First-principles data

With GGA-PBE, we obtain for the (110) facet of B2 FeCo (8.0 Å thick film) an average nearest-neighbor distance of 2.425 angstrom, a vertical distance between the film's topmost and bottommost nuclei of 6.098 angstrom and a min. internuclear distance of 2.380 angstrom.
Calculations on the (11-20) facet of NiCoSi4 [R-3m] (3.8 Å thick film) with GGA-PBEsol yield an average nearest-neighbor distance of 2.280 angstrom, a vertical distance between the film's topmost and bottommost nuclei of 2.067 angstrom and a min. internuclear distance of 2.266 angstrom.
Calculations on a sheet of TaVSn2S8 with GGA-PBEsol yield an average nearest-neighbor distance of 2.435 angstrom, a thickness d from the bottommost to the topmost atom of 2.962 angstrom, a length of lattice vector a of 6.934 angstrom, a cell length b of 12.62 angstrom, an average distance between V and its 6 nearest neighbours of 2.402 angstrom and an average distance between Ta and its 6 nearest neighbours of 2.457 angstrom.
Calculations on the (100) surface of Al5P2As3 [I-4m2] (4.0 Å film) with GGA-PBEsol yield an average nearest-neighbor distance of 2.345 angstrom, a vertical distance between the film's topmost and bottommost nuclei of 2.923 angstrom and a min. internuclear distance of 2.293 angstrom.
With GGA-PBEsol, we obtain for the (100) facet of Li3Cl2I [I4/mmm] (7.8 Å thick film) an average nearest-neighbor distance of 2.488 angstrom, a vertical distance between the film's topmost and bottommost nuclei of 6.938 angstrom and a min. internuclear distance of 2.364 angstrom.
Calculations on the (101) facet of Co2CaAs2 [I4/mmm] (11.0 Å thick film) with GGA-PBEsol yield an average nearest-neighbor distance of 2.388 angstrom, a vertical distance between the film's topmost and bottommost nuclei of 10.20 angstrom and a min. internuclear distance of 2.197 angstrom.
With GGA-PBE, we obtain for the (11-20) facet of NiFeSi4 [R-3m] (7.6 Å thick film) (remark: doubtful) an average nearest-neighbor distance of 2.324 angstrom, a vertical distance between the film's topmost and bottommost nuclei of 5.918 angstrom and a min. internuclear distance of 2.296 angstrom.
With GGA-PBE, we obtain for the (010) facet of BaPSe3 [P2_1/c] (12.2 Å thick film) an average nearest-neighbor distance of 2.439 angstrom, a vertical distance between the film's topmost and bottommost nuclei of 12.00 angstrom and a min. internuclear distance of 2.199 angstrom.
Calculations on a (110) film of CeTe (about 8 Å thick, with La for the outermost Ce) with LDA yield an average nearest-neighbor distance of 3.225 angstrom, a thickness d from the bottommost to the topmost atom of 5.507 angstrom and a distance from a substituted site to the nearest host atom in the film of 3.194 angstrom.
Calculations on the (0001) facet of Ta2Ti [P-3m1] (11.3 Å thick film) with GGA-PBEsol yield an average nearest-neighbor distance of 2.678 angstrom, a vertical distance between the film's topmost and bottommost nuclei of 9.601 angstrom and a min. internuclear distance of 2.555 angstrom.
Calculations on a sheet of CdP2SnS6 [R-3] (1 layer) with rev-vdW-DF2 yield an average nearest-neighbor distance of 2.199 angstrom, a thickness d from the bottommost to the topmost atom of 3.449 angstrom and a length of lattice vector a of 6.425 angstrom.
With GGA-PBEsol, we obtain for the (11-20) facet of AlB4As5 [R3m] (3.5 Å thick film) an average nearest-neighbor distance of 2.018 angstrom, a vertical distance between the film's topmost and bottommost nuclei of 2.978 angstrom and a min. internuclear distance of 1.962 angstrom.
Calculations on the (010) surface of VNbS4 [Cmmm] (12.4 Å film) with GGA-PBEsol yield an average nearest-neighbor distance of 2.300 angstrom, a vertical distance between the film's topmost and bottommost nuclei of 11.89 angstrom and a min. internuclear distance of 2.186 angstrom.
With GGA-PBEsol, we obtain for the (0001) facet of α-quartz SiO2 [P3_221] (5.5 Å thick film) an average nearest-neighbor distance of 1.586 angstrom, a vertical distance between the film's topmost and bottommost nuclei of 4.515 angstrom and a min. internuclear distance of 1.530 angstrom.
With GGA-PBEsol, we obtain for the (101) facet of beta-Zn2BaAs2 [I4/mmm] (7.8 Å thick film) an average nearest-neighbor distance of 2.635 angstrom, a vertical distance between the film's topmost and bottommost nuclei of 6.753 angstrom and a min. internuclear distance of 2.408 angstrom.
Calculations on the (110) facet of carobbiite (KF) (3.8 Å thick film) with GGA-PBEsol yield an average nearest-neighbor distance of 2.458 angstrom, a vertical distance between the film's topmost and bottommost nuclei of 1.685 angstrom and a min. internuclear distance of 2.458 angstrom.